Computed values

Calculations on Al₄CuMg (P4/mmm) (non-spin-polarized) with DFT (r2SCAN) yield a density of 3.43 g cm⁻³, an E_coh of 3.39 eV/atom and a D(EF) of 0.337 per eV per atom.

With DFT (r2SCAN), we obtain for CeN₂Ti (C2/m) a density of 7.07 g cm⁻³, an E_compound − E_competing phases of 40 meV/atom, an E_coh of 6.34 eV/atom and a D(EF) of 0.78 per eV per atom.

Calculations on N₂SnSr (R3̄m) with DFT (r2SCAN) yield a density of 6.74 g cm⁻³, an E_compound − E_competing phases of 83 meV/atom and an E_coh of 4.07 eV/atom.

With DFT (r2SCAN), we obtain for RuTa₃ (P4/mmm) a density of 15.91 g cm⁻³, an E_compound − E_competing phases of -28 meV/atom, an E_coh of 7.85 eV/atom and a D(EF) of 0.36 per eV per atom.

With r2SCAN+rVV10, we obtain for Ba2MgAsP (Cmc21) a density of 4.32 g cm⁻³, an E_compound − E_competing phases of 9 meV/atom and an E_coh of 3.81 eV/atom.

With DFT (r2SCAN), we obtain for AsBiLa₂O₁₂V₂ (C2/c) a density of 5.99 g cm⁻³ and an E_coh of 5.80 eV/atom.

Calculations on Be₈CoNi₄ (I4/mmm) with DFT (r2SCAN) yield a density of 5.50 g cm⁻³, an E_compound − E_competing phases of 34 meV/atom, an E_coh of 4.47 eV/atom and a D(EF) of 0.29 per eV per atom.

Calculations on Al₃Ge (P2/c) (non-spin-polarized) with DFT (r2SCAN) yield a density of 3.46 g cm⁻³, an E_coh of 3.54 eV/atom and a D(EF) of 0.359 per eV per atom.

Calculations on ZnIn3AsSe4 (P1) with r2SCAN+rVV10 yield a density of 5.42 g cm⁻³, an E_compound − E_competing phases of 6 meV/atom and an E_coh of 3.26 eV/atom.

With DFT (r2SCAN), we obtain for Gd9Ti6NbO28 (R-3m) a density of 6.81 g cm⁻³, an E_compound − E_competing phases of 33 meV/atom and an E_coh of 6.97 eV/atom.

With DFT (r2SCAN), we obtain for I₂Pt₂Se (I4₁/amd) a density of 6.89 g cm⁻³ and an E_coh of 3.53 eV/atom.

With r2SCAN+rVV10, we obtain for alpha-iron oxyhydroxide a density of 4.32 g cm⁻³, an E_compound − E_competing phases of 0 meV/atom and an E_coh of 4.72 eV/atom. Experiment gives it a density of 4.37 g/cm³ (goethite).

With DFT (r2SCAN), we obtain for calcium peroxide (CaO₂) (C2/c) a density of 3.16 g cm⁻³, an E_compound − E_competing phases of -2 meV/atom and an E_coh of 4.73 eV/atom. As measured, CaO2 (I4/mmm) has a density of 3.23 g/cm³.

Calculations on AgMg₆Zn₃ (P6₃mc) with DFT (r2SCAN) yield a density of 3.87 g cm⁻³, an E_compound − E_competing phases of 51 meV/atom, an E_coh of 1.83 eV/atom and a D(EF) of 0.29 per eV per atom.

With r2SCAN+rVV10, we obtain for CuPt-type As₂GaIn a density of 5.49 g cm⁻³, an E_compound − E_competing phases of 34 meV/atom and an E_coh of 3.32 eV/atom.

With DFT (r2SCAN), we obtain for C₄TaV₅ (C2/m) a density of 7.43 g cm⁻³, an E_compound − E_competing phases of 111 meV/atom, an E_coh of 6.71 eV/atom and a D(EF) of 0.51 per eV per atom.

With r2SCAN+rVV10, we obtain for Li2InBi (Fm-3m) a density of 6.46 g cm⁻³, an E_compound − E_competing phases of 33 meV/atom, an E_coh of 2.50 eV/atom and a D(EF) of 0.05 per eV per atom.

Calculations on MgCdB24C4 (Imm2) with DFT (r2SCAN) yield a density of 3.34 g cm⁻³ and an E_coh of 6.16 eV/atom.

Calculations on BaCsP (P4/nmm) with r2SCAN+rVV10 yield a density of 4.00 g cm⁻³, an E_compound − E_competing phases of 49 meV/atom and an E_coh of 3.06 eV/atom.

With r2SCAN+rVV10, we obtain for Ge₃N₂Sr₄ (P2₁/m) a density of 4.69 g cm⁻³, an E_compound − E_competing phases of 8 meV/atom, an E_coh of 4.11 eV/atom and a D(EF) of 0.19 per eV per atom.

With DFT (r2SCAN), we obtain for antifluorite diberyllium boride a density of 2.00 g cm⁻³, an E_compound − E_competing phases of 106 meV/atom, an E_coh of 4.54 eV/atom and a D(EF) of 0.24 per eV per atom. In the lab, it shows a density of 1.89 g/cm³ (theoretical density).

Calculations on O₉Ta₂V₄ (P3̄c1) with r2SCAN+U yield a density of 7.03 g cm⁻³ and an E_compound − E_competing phases of -9 meV/atom.

Calculations on Li₃Sb₃SnTe₇ (R3) with DFT (r2SCAN) yield a density of 5.61 g cm⁻³, an E_compound − E_competing phases of 18 meV/atom and an E_coh of 2.73 eV/atom.

With r2SCAN+rVV10, we obtain for GePo (P213) a density of 7.94 g cm⁻³, an E_compound − E_competing phases of 120 meV/atom and an E_coh of 3.14 eV/atom.